First-principles data

| compound | system | functional | remark | energy change of the surface reaction, each species adsorbed on its own [eV] |
|---|---|---|---|---|
| SiF* + * → F* + Si* on Si-terminated tetragonal MoSi2(112), with * a surface site | - | r2SCAN+rVV10//rev-vdW-DF2 | not checked against measurements; the surface itself rearranges | -0.60 |
| reaction Ir(MeCp)(cod)* + O* → Ir(cod)* + cyclo[C(CH3)(O)CHCHCHCH]* on Ir(211) | cod: 1,5-cyclooctadiene | optB88-vdW//rev-vdW-DF2 | this method puts whole depositions too far uphill | -0.72 |
| reaction step Ta(CH3O)3(NH3)(ad) → Ta(CH3OH)(CH3O)2(NH2)(ad) over ε-TaN(10-11) with nitrogen termination | - | optB88-vdW//rev-vdW-DF2 | this method puts whole depositions too far uphill | 0.51 |
| the reaction CCHCHCHC* → CHCHCHC* + C* on Ru(0001) | - | RPBE//rev-vdW-DF2 | not checked against measurements | 0.42 |